Simulation summary

Q: What does r2SCAN+D4 give for orthorhombic PClF4 (space group Cmcm)?
A: The volume is 17 Å^3/atom.

Q: What does DFT-PBE give for orthorhombic sodium silanide (NaSiH3) (space group Pnma)?
A: The volume is 13 Å^3/atom.

Task: estimate the r2SCAN+rVV10 result for monoclinic NbVI6 (space group P2/m).
Answer: volume 35 Å^3/atom

Task: estimate the DFT-PBE result for Cs2GeBr6 (space group Fm-3m).
Answer: volume 38 Å^3/atom

Task: estimate the DFT-r2SCAN result for TiRuOsGe (space group P4/nmm).
Answer: volume 14 Å^3/atom

Task: estimate the r2SCAN+rVV10 result for tetragonal Mn2Ni2Ga (space group I4/mmm).
Answer: volume 12 Å^3/atom

Task: estimate the DFT-r2SCAN result for trigonal Ba2BeIrO6 (space group P-3m1).
Answer: volume 14 Å^3/atom

Task: estimate the r2SCAN+U result for triclinic Mn2F5 (space group P-1).
Answer: volume 12 Å^3/atom